First-principles data

1. ordered Ga0.75Al0.25P in P-43m, N interstitial, chemically ordered alloy: r2SCAN d_min(N–P), q = +2 1.64 angstrom, d_min(N–P), q = 0 1.64 angstrom, d_min(N–P), q = -1 1.68 angstrom